First-principles data

Within DFT (PBEsol), La₂Th₂TiN₅ (Immm, No. 71) is found to have a formation energy of -1.6 eV per atom.